| formula | system | functional | remark | result |
|---|---|---|---|---|
| CH3 adsorbed on Al-terminated θ-CuAl2(001) precovered with 8.2 CH3 per nm² | 1.46 nm² cell | rev-vdW-DF2 | the surface itself rearranges; the layer rearranges into a higher form than its reference, and a lower one may exist | nearest-neighbour C_ads–Al_surf distance 2.00 Å; longest carbon-hydrogen bond length in the adsorbate 1.10 Å |
| Al/Ni-terminated NiAl(110) with adsorbed CHCHCH | - | rev-vdW-DF2 | - | nearest-neighbour C_ads–Al_surf distance 1.98 Å; nearest-neighbour C_ads–Ni_surf distance 2.07 Å; internal C-H bond length of the adsorbate 1.10 Å; C-C bond length of the adsorbed species 1.43 Å |
| GaEt3 adsorbed on bare α-Al2O3(0001) | coverage 0.73 per nm², intact | r2SCAN+rVV10 | at best metastable, as a reacted form is lower in r2SCAN+rVV10 | shortest interfacial C-Al bond, adsorbate C to substrate Al 2.07 Å; shortest interfacial Ga-O bond, adsorbate Ga to substrate O 2.02 Å; maximum change in Ga–C bond length upon adsorption 0.322 Å; maximum change in C–H bond length upon adsorption 0.017 Å; maximum adsorption-induced C–C bond length change 0.010 Å |
| HCN adsorbed on the (100) facet of RuAl with Al as the terminating layer | - | rev-vdW-DF2 | - | nearest-neighbour C_ads–Al_surf distance 1.99 Å; nearest-neighbour C_ads–Ru_surf distance 2.33 Å; nearest-neighbour H_ads–Al_surf distance 2.01 Å; nearest-neighbour N_ads–Al_surf distance 1.92 Å; nearest-neighbour N_ads–Ru_surf distance 2.29 Å; internal C-H bond length of the adsorbate 1.14 Å |
| Al/Sc-terminated Al3Sc(111) with adsorbed CCHCHCHC | - | rev-vdW-DF2 | - | nearest-neighbour C_ads–Al_surf distance 2.02 Å; nearest-neighbour C_ads–Sc_surf distance 2.17 Å; longest C-C bond length in the adsorbate 1.41 Å; longest carbon-hydrogen bond length in the adsorbate 1.10 Å |
| CO on unpassivated, bare Al(111) | coverage 0.91 per nm², intact | RPBE | - | shortest interfacial C-Al bond, adsorbate C to substrate Al 2.04 Å |
| CH3CC adsorbed on Al-terminated Al3Ti(110) | - | rev-vdW-DF2 | - | nearest-neighbour C_ads–Al_surf distance 2.02 Å; nearest-neighbour C_ads–Ti_surf distance 2.08 Å; longest C-C bond length in the adsorbate 1.52 Å; longest carbon-hydrogen bond length in the adsorbate 1.11 Å |
| C2H2 adsorbed on Al-terminated γ-TiAl(110) | - | rev-vdW-DF2 | - | nearest-neighbour C_ads–Al_surf distance 2.04 Å; nearest-neighbour C_ads–Ti_surf distance 2.20 Å; internal C-H bond length of the adsorbate 1.10 Å; C-C bond length of the adsorbed species 1.47 Å |
| CH3CHCHC adsorbed on Al/Rh-terminated RhAl(110) | - | rev-vdW-DF2 | - | nearest-neighbour C_ads–Al_surf distance 1.95 Å; nearest-neighbour C_ads–Rh_surf distance 2.02 Å; longest C-C bond length in the adsorbate 1.50 Å; internal C-H bond length of the adsorbate 1.10 Å |
| Al(CH3CH(CH2)CH3)3F on Al-terminated Al3Ta(110) | - | rev-vdW-DF2 | - | nearest-neighbour C_ads–Al_surf distance 2.55 Å; nearest-neighbour F_ads–Al_surf distance 1.83 Å; longest aluminum-carbon bond length in the adsorbate 2.05 Å; longest C-C bond length in the adsorbate 1.54 Å; internal Al-F bond length of the adsorbate 1.88 Å |